Simulation summary

Within LAK on r2SCAN geometries, a Ga atom (bonded to 5 O at 1.87 to 1.99 Å) in a-Ga₂O₃ (defect-free quenched configuration #5) (remark: such values missed their lab check; a learned potential made the glass) is found to have a C_Q(⁷¹Ga) of -7.8 MHz.
A Ga atom (bonded to 4 O; 3.94 Å from the defect) at an O vacancy holding one H (charge +1; as H on metal; the missing O was bonded to 2 In and 1 Zn; nearest metals In at 2.0 Å, Zn at 2.1 Å, In at 2.1 Å, Zn at 2.9 Å and Ga at 3.6 Å) in amorphous InGaZnO_x (In/Ga/Zn molar ratio 2/1/2) was studied in HSE06 on r2SCAN geometries (remark: such values missed their lab check; a learned potential made the glass), where its C_Q(⁷¹Ga) equals -18.3 MHz.
A Ga atom (bonded to 4 O; 2.82 Å from the defect) at interstitial H (charge -1; as H on metal; nearest metals Ga at 1.6 Å, Ga at 2.5 Å, Zn at 2.7 Å, Ga at 2.8 Å and Zn at 3.0 Å) in Ga-Zn-O in the amorphous phase (Ga:Zn at. ratio 1:1) was studied in DFT (r2SCAN) (remark: such values missed their lab check; a learned potential made the glass; usually not the lowest form at this charge; includes a lasting rearrangement of the glass), where its C_Q(⁷¹Ga) equals -35.0 MHz and its η_Q equals 0.67.
Within HSE06 on r2SCAN geometries, a Ga atom (bonded to 5 O; 2.65 Å from the defect) at interstitial H (charge -1; as a hydroxyl; nearest metals Ga at 2.2 Å, Ga at 2.3 Å, Ga at 2.3 Å, Ga at 2.6 Å and Ga at 2.7 Å) in In-Ga-O in the amorphous phase (In:Ga at. ratio 1:5) (remark: such values missed their lab check; a learned potential made the glass; metals trap two of the electrons, and in HSE06 such forms are almost never as stable as charge +1; includes a lasting rearrangement of the glass) is found to have a C_Q(⁷¹Ga) of -14.7 MHz.